DFT-r2SCAN gives HfTi2Pt4P4 in I-42m (remark: without LO-TO splitting) a top optical phonon of 366 cm⁻¹.
PET-OMAD-S (machine-learned potential) gives MgB in R-3m (remark: without LO-TO splitting) a top optical phonon of 779 cm⁻¹.
DFT-PBEsol gives trigonal TiPt₂O₆ in P3̄1m (remark: without LO-TO splitting) a top optical phonon of 714 cm⁻¹.
DFT-r2SCAN gives cubic GaVO₄ in F4̄3m (lattice parameters set to AlVO₄ values) (remark: without LO-TO splitting) a top optical phonon of 1132 cm⁻¹.
DFT-r2SCAN predicts that In4Al3As2Sb5 in R3m (+2% uniaxial strain along [0001]) (remark: without LO-TO splitting) has a top optical phonon of 341 cm⁻¹.
PET-OMAD-S (machine-learned potential) predicts that Hf2TaC3 in I4/mmm (remark: without LO-TO splitting) has a top optical phonon of 667 cm⁻¹.
DFT-HSE06 gives tetragonal TiTaSb in I4/mmm (remark: without LO-TO splitting) a top optical phonon of 253 cm⁻¹.
DFT-PBEsol gives CdGa4P4Se in R3m (+1% uniaxial strain along [0001], other dimensions held) (remark: without LO-TO splitting) a top optical phonon of 362 cm⁻¹.